Simulation summary

1. HfZr3O8 (P-4m2), Y substituting for Zr (site 1 of 2), 8.33% Y: GGA-PBE computed widest gap near the Fermi level 4.153 eV, computed gap between filled and empty levels 0.000 eV